DFT-r2SCAN predicts that the Sc-Sn compound Sc4Sn3 [I-43d] has a λ at the reflectance dip of 740 nm and a reflectance R(λ_dip) of 50 %. DFT-r2SCAN gives the Ta-Mn-Ni compound TaMnNi2 [P4/mmm] a λ at the reflectance dip of 630 nm and a reflectance R(λ_dip) of 55 %. DFT-r2SCAN predicts that the Ca-Zn-In compound Ca2ZnIn3 [Pmm2] has a λ at the reflectance dip of 420 nm and a reflectance R(λ_dip) of 47 %. DFT-r2SCAN predicts that the magnesium gold nitride Mg3AuN [Pm-3m] has a λ at the reflectance dip of 440 nm and a reflectance R(λ_dip) of 25 %. DFT-r2SCAN predicts that the Nb-V-Mn compound NbVMn2 [P4/mmm] has a λ at the reflectance dip of 520 nm and a reflectance R(λ_dip) of 47 %. DFT-r2SCAN gives the La-Au-Ga compound LaAuGa3 [I-4m2] a λ at the reflectance dip of 750 nm and a reflectance R(λ_dip) of 55 %. DFT-r2SCAN gives the Y-Al-Sn compound Y2AlSn [Amm2] a λ at the reflectance dip of 460 nm and a reflectance R(λ_dip) of 37 %. DFT-r2SCAN predicts that the Ba-Pt-Ga compound BaPtGa2 [Cmcm] has a λ at the reflectance dip of 460 nm and a reflectance R(λ_dip) of 37 %. r2SCAN+rVV10 predicts that the calcium lanthanum phosphide CaLa4P5 [Immm] has a λ at the reflectance dip of 440 nm and a reflectance R(λ_dip) of 26 %. DFT-r2SCAN gives the zirconium zinc telluride Zr6ZnTe2 [P-62m] a λ at the reflectance dip of 460 nm and a reflectance R(λ_dip) of 47 %. DFT-r2SCAN predicts that CmSiO4 [I4_1/amd] has a λ at the reflectance dip of 410 nm and a reflectance R(λ_dip) of 3 %. DFT-r2SCAN predicts that the barium iridium oxide Ba4Ir3O10 [P2_1/c] has a λ at the reflectance dip of 660 nm and a reflectance R(λ_dip) of 7 %. DFT-r2SCAN gives the Yb-Pd-Al compound YbPdAl2 [Cmcm] a λ at the reflectance dip of 440 nm and a reflectance R(λ_dip) of 49 %. DFT-r2SCAN predicts that Pt2Si3 [Pnma] has a λ at the reflectance dip of 440 nm and a reflectance R(λ_dip) of 42 %. r2SCAN+rVV10 gives Ba2SbAs2 [P4/mbm] a λ at the reflectance dip of 410 nm and a reflectance R(λ_dip) of 35 %. DFT-r2SCAN predicts that the Sc-Ru-Pd compound Sc6RuPd [I4/mmm] has a λ at the reflectance dip of 540 nm and a reflectance R(λ_dip) of 41 %. DFT-r2SCAN gives Sc8P3NSe3 [R-3m] a λ at the reflectance dip of 540 nm and a reflectance R(λ_dip) of 26 %. DFT-r2SCAN predicts that the strontium gold germanide SrAuGe3 [I4mm] has a λ at the reflectance dip of 600 nm and a reflectance R(λ_dip) of 52 %. DFT-r2SCAN gives the Ti-Cr-Ni compound Ti2CrNi [P4/mmm] a λ at the reflectance dip of 580 nm and a reflectance R(λ_dip) of 48 %. DFT-r2SCAN predicts that the La-Mg-Pd compound La2MgPd2 [P4/mbm] has a λ at the reflectance dip of 430 nm and a reflectance R(λ_dip) of 42 %. DFT-r2SCAN predicts that the Ca-Pd-Zn compound CaPd3Zn2 [P6/mmm] has a λ at the reflectance dip of 650 nm and a reflectance R(λ_dip) of 58 %. DFT-r2SCAN gives the vanadium chromium germanide V6CrGe [Amm2] a λ at the reflectance dip of 430 nm and a reflectance R(λ_dip) of 53 %. r2SCAN+rVV10 gives Zr4PTe4 [C2/m] a λ at the reflectance dip of 400 nm and a reflectance R(λ_dip) of 35 %. DFT-r2SCAN gives CaLaMg2In2 [P-3m1] a λ at the reflectance dip of 650 nm and a reflectance R(λ_dip) of 49 %. DFT-r2SCAN gives the Co-Ru compound Co3Ru [I4/mmm] a λ at the reflectance dip of 440 nm and a reflectance R(λ_dip) of 58 %. DFT-r2SCAN predicts that the titanium chromium boride TiCrB2 [Amm2] has a λ at the reflectance dip of 520 nm and a reflectance R(λ_dip) of 45 %. DFT-r2SCAN gives the Fe-Au-Al compound FeAuAl2 [P4/mmm] a λ at the reflectance dip of 530 nm and a reflectance R(λ_dip) of 47 %. DFT-r2SCAN predicts that the Sc-Zn-In compound Sc2Zn3In3 [P-6m2] has a λ at the reflectance dip of 430 nm and a reflectance R(λ_dip) of 50 %. DFT-r2SCAN gives FeRhAl2 [P4/mmm] a λ at the reflectance dip of 410 nm and a reflectance R(λ_dip) of 36 %. DFT-r2SCAN predicts that the Sc-Ru-Rh compound Sc4RuRh [P4/mmm] has a λ at the reflectance dip of 460 nm and a reflectance R(λ_dip) of 38 %. DFT-r2SCAN predicts that Pt2SnSb [P-6m2] has a λ at the reflectance dip of 640 nm and a reflectance R(λ_dip) of 59 %. r2SCAN+U predicts that the samarium manganese oxide SmMn7O12 [Im-3] has a λ at the reflectance dip of 620 nm and a reflectance R(λ_dip) of 6 %.